rhombohedral CrFe11Si4 [R-3m, rhombohedral]
functional: DFT-r2SCAN
calculated energy gap: 0.00 eV

Cd2GaSbO6 [R3]
functional: DFT-HSE06
calculated energy gap: 2.74 eV

triclinic C14H34B18CoOS4 [P1, triclinic]
functional: DFT-HSE06
calculated energy gap: 0.83 eV

BiCu3Co4O12 [Im-3]
functional: r²SCAN+U
calculated energy gap: 0.57 eV

cubic MgGaBi [F-43m, cubic]
functional: DFT-HSE06
calculated energy gap: 0.41 eV

Hf4N3S [P63/mmc]
functional: DFT-HSE06
calculated energy gap: 0.00 eV

Ti3SeBr7 [P3]
functional: DFT-HSE06
calculated energy gap: 2.27 eV

CaMg2ZnF8 [Cmmm]
functional: DFT-HSE06
calculated energy gap: 8.17 eV

SiC2N6H12F6 [C2/m]
functional: r²SCAN+rVV10
calculated energy gap: 5.65 eV

orthorhombic Sr2PdPtIn4 [Amm2, orthorhombic]
functional: DFT-r2SCAN
calculated energy gap: 0.00 eV

monoclinic Ba5P [C2/m, monoclinic]
functional: DFT-r2SCAN
calculated energy gap: 0.00 eV

rhombohedral CaMnTi8(PO4)12 [R-3, rhombohedral]
functional: DFT-HSE06
calculated energy gap: 4.14 eV

monoclinic BaLaZrN3 [P21/m, monoclinic]
functional: DFT-HSE06
calculated energy gap: 1.73 eV

Li2LaNpO2Te2 [P4mm]
functional: DFT-r2SCAN
calculated energy gap: 1.35 eV

trigonal NaCuNiF6 [P-31c, trigonal]
functional: DFT-HSE06
calculated energy gap: 2.62 eV

trigonal BaSr2MgSi2O8 [P-3m1, trigonal]
functional: GW (G₀W₀@r²SCAN)
calculated energy gap: 7.85 eV

monoclinic Ba5Au2O2 [C2/m, monoclinic]
functional: DFT-HSE06
calculated energy gap: 0.00 eV

monoclinic CrTiTe4 [P2/m, monoclinic]
functional: DFT-HSE06
calculated energy gap: 0.00 eV

tetragonal NiPdIn4 [I4/mcm, tetragonal]
functional: DFT-r2SCAN
calculated energy gap: 0.00 eV

CsFeP2O7 [P21/c]
functional: DFT-HSE06
calculated energy gap: 3.95 eV

V2Mo13 [P-1]
functional: DFT-r2SCAN
calculated energy gap: 0.00 eV

tetragonal Nb2FePdSn2 [I-42d, tetragonal]
functional: DFT-HSE06
calculated energy gap: 0.83 eV

tetragonal Ni4Pd3Pt [I4/mmm, tetragonal]
functional: DFT-HSE06
calculated energy gap: 0.00 eV

EuNpO4 [C2/c]
functional: DFT-HSE06
calculated energy gap: 2.65 eV